Computed values

Formula, Case, Method, Remark, Transition level above valence band of diamond (0/-1) [eV]
a C dangling bond (backed by three C) near the interface of SiO2 on diamond(111), 0.9 Å into the diamond from interface 2, TASK, one site in one model; the same calculation in HSE06 failed its lab check on Si and SiC, 2.39